Compound; Symmetry; System; Functional; Remark; Result
methyl-terminated amorphous SiO₂ with residual OH (2.8 Si-CH₃ and 1.4 OH per nm²), a model of SiOCH; -; "reaction [C4H9O3P]H* + Ru(EtCp)(dmpd) → [C4H9O3P]Ru(EtCp)* + Hdmpd (Ru(EtCp)(dmpd) = (2,4-dimethylpentadienyl)(ethylcyclopentadienyl)ruthenium) at a full inhibitor layer of butylphosphonic acid (bound by BuPO3H2 + OH* → PC4H10O3* + H2O; 0.7 per nm²), 10 Pa gas pressure, 1.45 nm² cell"; transition-state theory on rev-vdW-DF2//r²SCAN+rVV10; "not checked against measurements; one patch of a glass that a learned potential made; the slab may have a lower form; with estimated vibrations"; "Arrhenius-form activation energy for release of the gaseous product from the surface at 250 °C 0.81 eV; 250 °C desorption rate constant of the gaseous product, as log10(k/s⁻¹) 11.9"
gaseous titanium tetrafluoride (TiF4); -; Ti atom (bonded to 4 F), isolated-molecule calculation; PBEsol ΔSCF on r²SCAN+rVV10 geometries; less sure for a transition metal in a compound; E_B(Ti 2p3/2) − E_B(Ti 2p3/2 of Ti bonded to 4 Cl in gas-phase TiCl₄) 2.39 eV
clean W(110) surface; -; "reaction AlMe3 → AlMe2* + Me* (AlMe3 = trimethylaluminium) at a full inhibitor layer of bis(dimethylamino)dimethylsilane (bound by SiMe2(NMe2)2 → SiC4H12N* + C2H6N*; 1.3 per nm²), less one molecule per cell,, 1.48 nm² surface unit cell"; optB88-vdW//r²SCAN+rVV10; "not checked against measurements; from a constrained structure, not a true saddle"; "transition-state level, with the zero of energy at the separated reactants -1.59 eV; ΔE‡ (from the adsorbed state) 0.29 eV"
gaseous WOS⁺; -; doublet, cation of: oxosulfidotungsten; ωB97X-D3(BJ); -; "Hirshfeld charge on W 1.06 e; Hirshfeld charge on O -0.17 e; Hirshfeld charge on S 0.11 e; unpaired spin population on tungsten from Hirshfeld analysis 1.12; unpaired spin population on oxygen from Hirshfeld analysis -0.02; unpaired spin population on sulfur from Hirshfeld analysis -0.09"
bare Mo(110); -; inhibitor layer of butanoic acid (bound by nPrCOOH → C4H7O* + O* + ½ H2), 1.54 nm² cell; optB88-vdW//r²SCAN+rVV10; "r2SCAN+rVV10 missed its lab check on layers' densities and losses; the first product reacted further"; θ_sat, until sites run out or further molecules gain over 1.9 eV less than the first 4.6 molecules per nm²
the gas-phase oxidative addition WCp2 + CH4 → WH(CH3)Cp2; -; -; transition-state theory with Eckart tunneling on ωB97M-V//ωB97X-D3(BJ); "this method missed its lab check on rates; needs a change of spin, so may be far slower; may be far slower at low pressure; a path in another spin may be far faster; strong spin-orbit coupling is left out"; "log_10(reactive collisions/total collisions) at 100 °C for the triplet path in the high-P limit -27.6; log_10(reactive collisions/total collisions) at 200 °C for the triplet path in the high-P limit -22.5; log_10(reactive collisions/total collisions) at 300 °C for the triplet path in the high-P limit -19.1; log_10(reactive collisions/total collisions) at 400 °C for the triplet path in the high-P limit -16.7"
InGaZnO₄ (amorphous); -; "Ga atom (bonded to 5 O; 3.12 Å from the defect) at interstitial H (charge -1; as H on metal; nearest metals Zn at 1.6 Å, Zn at 1.7 Å, Zn at 3.0 Å, Ga at 3.1 Å and Zn at 3.2 Å)"; LAK on r²SCAN geometries; "such values missed their lab check; a learned potential made the glass; usually not the lowest form at this charge"; ⁷¹Ga quadrupole coupling constant (C_Q) -14.0 MHz
clean Si₀.₇₅Ge₀.₂₅(001)-(2×1) surface, pseudomorphically strained to Si (−1.0% strain); -; "reaction GeH4(g) → GeH3* + H* (dissociative adsorption; GeH3 goes to the Ge atom and H to the Si atom) at the two atoms of one dimer (bare Si and bare Ge), surface cell area 2.36 nm²"; transition-state theory on HSE06-D3(BJ)//r²SCAN+rVV10; "r2SCAN+rVV10 missed its lab check on barriers; one random arrangement of the alloy; other bonds change too"; "log10 of the reaction rate per free site in s⁻¹ from the gas at 1 Torr and 400 °C 3.7; log10 of the reaction rate per free site in s⁻¹ from the gas at 1 Torr and 600 °C 3.7; log10 of the reaction rate per free site in s⁻¹ from the gas at 1 Torr and 800 °C 3.7; log10 of the reaction rate per free site in s⁻¹ from the gas at 1 Torr and 1000 °C 3.7; log10[k(400 °C)/s⁻¹], starting from the adsorbed state 9.3; log10[k(600 °C)/s⁻¹], starting from the adsorbed state 10.0"
K–Pb pair (neutral atoms, isolated); -; lowest-energy state found, with respect to the isolated atoms; scalar-relativistic ωB97M-V; not checked against measurements; "interaction energy at a separation of 0.7 Å 737.0 eV; interaction energy at a separation of 0.8 Å 450.9 eV; interaction energy at a separation of 0.9 Å 287.6 eV"
rutile SnO2; P42/mnm; interstitial Mo; DD-RSH-CAM; this charge state isn't settled; "nearest-neighbor Mo-O distance (charge state +3) 2.01 Å; nearest-neighbor Mo-O distance (charge state +2) 2.00 Å"
P–Se pair (neutral atoms, isolated); -; lowest electronic state obtained, classical binary collision, repulsive part of the potential only, energy in the centre-of-mass frame; scalar-relativistic PBE0; not checked against measurements; "transport cross-section σ_tr at E = 100 eV 3.58 Å²; transport cross-section σ_tr at E = 300 eV 2.05 Å²; transport cross-section σ_tr at E = 1000 eV 1.02 Å²; transport cross-section σ_tr at E = 3000 eV 0.479 Å²"
aqueous cleavage of the Si-O bond of SiF2-O in the ring SiF2O(SiH2O)2 (a cluster model of strained SiO2) by HF with H3O⁺; -; 3 extra explicit H2O, [preassociated etchant] = 1 M, associative mechanism; ωB97M-V/SMD//B3LYP-D4; this method missed its lab check; "gas-phase electronic contribution to the activation free energy at 25 °C 45.8 kJ/mol; solvation contribution to the Gibbs free energy of activation (implicit solvent, 25 °C) -61.4 kJ/mol; zero-point component ΔE_ZPE of the Gibbs activation energy at 25 °C 16.3 kJ/mol; finite-temperature enthalpy correction to the Gibbs free energy barrier (without ZPVE) at 25 °C -1.2 kJ/mol; −TΔS contribution to ΔG‡ at 25 °C 58.9 kJ/mol"